First-principles data

Within r2SCAN+rVV10, EtSH adsorbed on bare Si(100), with buckled dimers (p(2×2)) (molecular adsorption, coverage 0.85 nm⁻²) (remark: at best metastable, as a reacted form is lower in r2SCAN+rVV10) is found to have a d_min(S_ads-Si_surf) of 2.31 angstrom and a largest adsorption-induced change in S-H bond length of 0.029 angstrom.